First-principles data

r2SCAN gives Rb2Al2Sb2O7 (P-3m1) a vibrational free energy at 50 K of 65 meV per atom, a vibrational free energy at 100 K of 62 meV per atom, a vibrational free energy at 200 K of 48 meV per atom, a vibrational free energy at 298 K of 26 meV per atom, a vibrational free energy at 600 K of -76 meV per atom and a vibrational free energy at 1000 K of -266 meV per atom. r²SCAN+U gives MgNi2O3 (P-3m1) a vibrational free energy at 50 K of 65 meV per atom, a vibrational free energy at 100 K of 65 meV per atom, a vibrational free energy at 200 K of 58 meV per atom, a vibrational free energy at 298 K of 45 meV per atom, a vibrational free energy at 600 K of -34 meV per atom and a vibrational free energy at 1000 K of -194 meV per atom. r²SCAN+rVV10 gives Ga7Te10 (R32) a vibrational free energy at 50 K of 22 meV per atom, a vibrational free energy at 100 K of 15 meV per atom, a vibrational free energy at 200 K of -11 meV per atom, a vibrational free energy at 298 K of -50 meV per atom, a vibrational free energy at 600 K of -211 meV per atom and a vibrational free energy at 1000 K of -484 meV per atom. r²SCAN+rVV10 gives RbSH (P21/m) a vibrational free energy at 50 K of 79 meV per atom, a vibrational free energy at 100 K of 74 meV per atom, a vibrational free energy at 200 K of 51 meV per atom, a vibrational free energy at 298 K of 19 meV per atom, a vibrational free energy at 600 K of -117 meV per atom and a vibrational free energy at 1000 K of -351 meV per atom.